| formula | symmetry | case | functional | calculated lowest direct bandgap [eV] |
|---|---|---|---|---|
| Hf1 S8 Ti2 Zr1 | P3m1 | +4.5% isotropic strain within the (0001) plane | optB88-vdW | 0.154 |
| Mg3CTe | Pm-3m | -1.2% biaxial strain in the (001) plane | HSE06@PBE | 1.307 |